Calculated properties

La9InAl2 (space group P4/mmm)
functional: AM05
electronic DOS in a window of about ±0.4 eV centered on the Fermi energy: 1.179 states/eV per atom